DFT results

crystal & case & method & remark & result \\
\hline
H transfer to the surface, BH$_{2}$OC(CF$_{3}$)(CHC(CF$_{3}$)(O))* → BHOC(CF$_{3}$)(CHC(CF$_{3}$)(O))* + H*, on Cu(111) & - & harmonic transition-state theory on optB88-vdW//rev-vdW-DF2 & the same calculation in rev-vdW-DF2 missed its lab check on barriers & decadic logarithm of the forward rate coefficient in s⁻¹ at 200 °C 10.1; decadic logarithm of the forward rate coefficient in s⁻¹ at 300 °C 10.7; decadic logarithm of the forward rate coefficient in s⁻¹ at 400 °C 11.1; lg(k$_{rev}$/s⁻¹) at 300 °C, site-normalised, unit coverages 10.8; log10 of the reactive sticking probability at 300 °C -4.7 \\
SiO$_{2}$(101) (α-cristobalite, single SiOH: 4.9 nm⁻²) & O atom (bonded to C and Al; accepting 2 H bonds from O) of intact adsorbed AlMe2(OiPr), coverage 0.61 per nm² & r2SCAN ΔSCF on r2SCAN+rVV10 geometries & its lab check passed, but had no case like this & O 1s BE (vs. E$_{vac}$ of the adsorbate-free surface, one-point calibration to experiment) 536.86 eV; O 1s binding energy shift relative to the substrate peak -1.12 eV; O 1s XPS shift due to initial-state effects, measured from the substrate's own peak -0.71 eV; final-state (screening) contribution to the O 1s binding energy shift from the substrate line -0.41 eV \\